DFT results

At the PBEsol level, the (001) surface of LaPdSn in Pnma (4.0 Å film) shows a work function Φ of 2.8 eV. At the optPBE-vdW level, a thin film exposing the (001) face of SrCuSn2 (about 9 Å thick, with germanium in place of the outermost tin) shows a work function Φ of 4.0 eV. At the HISS level, a thin film exposing the (001) face of SrMg6La5 (~8 Å slab cut parallel to {110} of the cubic parent structure, with Lu occupying the outermost La sites) shows a work function Φ of 3.4 eV. At the rev-vdW-DF2 level, LaY4Ag(101) surface in #123 (10.4 Å thick) shows a work function Φ of 3.2 eV. At the HSEsol level, the (001) surface of Ti6C2O in P42/mnm (9.2 Å film) shows a work function Φ of 3.2 eV. According to HSE06, LaY4Se5(11-20) surface in #166 (6.1 Å thick) has a work function Φ of 2.6 eV. According to r2SCAN, a 2D sheet of HfVS2Te2 in #10 (1 ML) has a work function Φ of 5.3 eV. At the HSE06 level, BaRuRhP2(100) surface in #119 (5.9 Å thick) shows a work function Φ of 3.9 eV. According to MS0, La3Ag2Al4(110) surface in #12 (8.5 Å thick) has a work function Φ of 3.2 eV. At the r2SCAN level, LaRhGa3(100) surface in #107 (4.3 Å thick) shows a work function Φ of 4.0 eV. At the HSE06 level, Ca2Cu2Sn(010) surface in #15 (11.2 Å thick) shows a work function Φ of 3.2 eV. At the HSE06 level, Sc3Pd2Zn(110) surface in #123 (9.3 Å thick) shows a work function Φ of 3.6 eV. At the PBEsol level, the (11-20) surface of Hf2InC in R3m (6.6 Å film) shows a work function Φ of 3.5 eV. According to r2SCAN, the (101) surface of MnCo5 in P4/mmm (9.5 Å film) (remark: doubtful) has a work function Φ of 4.5 eV. According to PBEsol, the (100) surface of Pd5Ag7 in C2/m (6.4 Å film) has a work function Φ of 5.0 eV. According to PBEsol, Zr4AgZn(110) surface in #123 (4.6 Å thick) has a work function Φ of 4.0 eV. At the LDA level, Fe2NiAs(100) surface in #139 (3.5 Å thick) shows a work function Φ of 4.2 eV. At the PBEsol level, a thin film exposing the (10-10) face of MgNi2In (slab thickness of about 11 Å, surface indexed in the ordered cell) shows a work function Φ of 4.5 eV. At the r2SCAN level, the (11-20) surface of Ru3Co2Ni in P3m1 (3.9 Å film) shows a work function Φ of 4.4 eV. According to HSE06, BaPtZn3(100) surface in #107 (6.6 Å thick) has a work function Φ of 3.2 eV. According to HSE06, the (110) surface of Bi2Pd in Fm-3m (9.5 Å film) has a work function Φ of 4.2 eV. According to mBEEF, ScAl2(11-20) surface in #191 (13.4 Å thick) has a work function Φ of 4.5 eV. According to PBEsol, NpOSe(100) surface in #129 (5.7 Å thick) (remark: doubtful) has a work function Φ of 4.4 eV. At the r2SCAN+SOC level, the (101) surface of Sc6C2Bi3 in I4/mmm (13.0 Å film) shows a work function Φ of 3.2 eV.